Simulation summary

V5W4Ru [P4/mmm], (101) surface, 8.9 Å film by HSE12s+SOC → E_vac − E_F 3.82 eV
W2N3, O substituting for N (3-fold site) in a sheet, 1 in 21 by LDA (remark: doubtful) → E_vac − E_F 7.28 eV
Te2As2S, Nb substituting for Te (site 1 of 2) in a sheet, 1 in 12 by r2SCAN (remark: doubtful) → E_vac − E_F 4.98 eV
(010)-oriented Ti2In surface [Cmcm, No. 63], 14.4 Å thick film by MS-PBEl → E_vac − E_F 4.08 eV
ScAlGe [Cmcm], (010) surface, 19.6 Å film by r2SCAN+rVV10 → E_vac − E_F 2.98 eV
(100)-oriented Zr2PtGe2 surface [P4/mbm, No. 127], 13.1 Å thick film by HSE06 → E_vac − E_F 3.47 eV
ScMnGe [P-62m], (10-10) surface, 11.3 Å film by PBEsol → E_vac − E_F 3.50 eV
NiSi, (001) film, about 11 Å thick, with Hf for the outermost Ni by LDA → E_vac − E_F 4.48 eV
(001)-oriented AuSn surface [Pnma, No. 62], 8.3 Å thick film by PBEsol → E_vac − E_F 4.49 eV
Mo3CoNi2Si3 [Imm2], (100) surface, 3.7 Å film by PBEsol → E_vac − E_F 4.62 eV
(100)-oriented NbW2Mo8 surface [C2/m, No. 12], 5.6 Å thick film by PBEsol → E_vac − E_F 3.95 eV
(010)-oriented La3Co2Ge4 surface [C2/m, No. 12], 6.2 Å thick film by r2SCAN → E_vac − E_F 3.30 eV
(001)-oriented BaIrAs2 surface [Cmcm, No. 63], 9.0 Å thick film by r2SCAN → E_vac − E_F 3.32 eV
(11-20)-oriented BaIrNiZn surface [R3m, No. 160], 6.4 Å thick film by HSE06 (remark: doubtful: the cells may differ in a second way, such as a distortion that only some of them made, so their differences needn't come from the stated change) → E_vac − E_F 3.16 eV
(010)-oriented TaNb2Mo3 surface [Amm2, No. 38], 8.0 Å thick film by r2SCAN → E_vac − E_F 3.73 eV
(001)-oriented WPt8 surface [I4/mmm, No. 139], 3.9 Å thick film by PBEsol → E_vac − E_F 5.66 eV
(10-10)-oriented Ti3Mo3Ge2Si surface [P-62m, No. 189], 12.0 Å thick film by HSE06 → E_vac − E_F 4.23 eV
(11-20)-oriented PdAu3Sn6 surface [P3m1, No. 156], 6.8 Å thick film by r2SCAN → E_vac − E_F 4.41 eV
TiMoReS6, neutral Mo on the S site (next to 1 Re and 2 Ti) in a sheet, supercell size: 27 atoms by r2SCAN (remark: doubtful) → E_vac − E_F 4.89 eV
(001)-oriented Ti2Pt3 surface [Cmcm, No. 63], 9.2 Å thick film by vdW-DF-cx → E_vac − E_F 4.30 eV
Hf2TiTe6 [C2/m, No. 12], 2D slab, N = 2 layers by HSE06+D3(BJ) → E_vac − E_F 4.80 eV
(10-10)-oriented Sc3Rh2PdGa3 surface [P-62m, No. 189], 12.4 Å thick film by vdW-DF2 → E_vac − E_F 4.18 eV
(110)-oriented Ti3VFe4 surface [P4/mmm, No. 123], 4.1 Å thick film by r2SCAN (remark: doubtful) → E_vac − E_F 4.36 eV
(001)-oriented Co4Ni surface [Immm, No. 71], 18.3 Å thick film by PBEsol → E_vac − E_F 4.46 eV
(11-20)-oriented HfZrN surface [P3m1, No. 156], 4.8 Å thick film by r2SCAN+SOC → E_vac − E_F 3.22 eV
(010)-oriented La4RuAu surface [C2/c, No. 15], 12.7 Å thick film by r2SCAN → E_vac − E_F 2.97 eV
(10-10)-oriented Al5Si surface [P-62m, No. 189], 8.4 Å thick film by HSE12s → E_vac − E_F 4.21 eV
(111)-oriented dicesium uranium hexabromide surface [Fm-3m, No. 225], 12.7 Å thick film by PBEsol (remark: doubtful) → E_vac − E_F 4.09 eV
BaGaAl [P4/nmm], (100) surface, 6.7 Å film by HSE06 → E_vac − E_F 2.86 eV
(110)-oriented Sc3PdO surface [Cmcm, No. 63], 9.5 Å thick film by PBEsol → E_vac − E_F 3.20 eV
(101)-oriented Sr2Cu surface [I4/mcm, No. 140], 10.3 Å thick film by r2SCAN+D4+SOC (remark: doubtful: the cells may differ in a second way, such as a distortion that only some of them made, so their differences needn't come from the stated change) → E_vac − E_F 2.53 eV
(110)-oriented La3Zn2Al surface [P4/mmm, No. 123], 10.4 Å thick film by r2SCAN → E_vac − E_F 2.90 eV